Computed values

CsLa(SO4)2 (P21/c) by r²SCAN => energy difference between the first and second conduction bands 0.00 eV, valence-band hole effective mass 5.7 m0, hole DOS effective mass 6.4 m0, effective density of states in the valence band at 300 K 4e+20 cm⁻³, VB1–VB2 splitting 0.00 eV